DFT results

| compound | symmetry | method | result |
|---|---|---|---|
| Mg2Sn3O8 | P4332 | r²SCAN | modulus of rigidity 53 GPa; Young's modulus (Y) 136 GPa |
| hexagonal Sb2Te(01-13) | P-3m1 | r²SCAN+rVV10 | E_surf 0.46 J/m² |
| cubic Pb2ScTaO6(210) | - | r²SCAN | valence band maximum below the vacuum level 5.23 eV |
| Cr2VO6 | P42/mnm | r²SCAN | modulus of rigidity 118 GPa; Young's modulus (Y) 306 GPa |
| ReTeSe | F-43m | AMSET without the carriers' screening of phonons (r²SCAN's bands fitted to HSE06's, with spin-orbit coupling) | n-type power factor anisotropy at 600 K (AMSET, best-axis peak over worst-axis value at the same doping) 1.0; (S²σ)_max along the best-performing axis (n-type, T = 600 K, AMSET) 38.3 μW/(cm K²); electrical conductivity at an electron concentration of 10¹⁹ cm⁻³ and 600 K (AMSET) 67 S/cm; μe (n = 10¹⁹ cm⁻³, 600 K, AMSET) 18 cm²/Vs |
| Sr2CuGa | R3m | phonons alone in r²SCAN, at 300 K | electron MFP at 300 K (r²SCAN, incl. SOC correction if any) 6.8 nm; phonon contribution to the electrical resistivity at 300 K 45.97 μΩ cm |
| La3As2Se(105) | Immm | r²SCAN | E_vac − EF 2.74 eV |
| Nd2Co2Al | Immm | PBEsol | density ρ 7.56 g/cm^3; density of states at the Fermi level 0.83 per eV per atom |
| SrMgH4 | Cmc21 | HSE06 | calculated direct band gap 4.26 eV |
| LiAu2Ga2 | Pmmn | r²SCAN+rVV10 | net spin moment 0.00 μ_B/atom |
| Y4Al4O11 | P1 | perturbation theory (r²SCAN) | ε∞ used in AMSET 4.6 |
| AuAlTe2 | I-42d | r²SCAN+rVV10 | net spin moment 0.00 μ_B/atom |